Simulation summary

Task: estimate the hybrid DFT (HSE06) result for K2SmP2S7 (space group C2) (remark: 4f levels left out).
Answer: calculated electronic band gap 3.33 eV

Task: estimate the r2SCAN+U+rVV10 result for MnO(SO4) (space group C2/c).
Answer: calculated electronic band gap 1.04 eV